Simulation summary

[rev-vdW-DF2] CdI2-type platinum diselenide, atomically thin sheet, 2 ML: IP = 4.94 eV
[r2SCAN] BaPbO3 in Imma: E_f = -1.96 eV per atom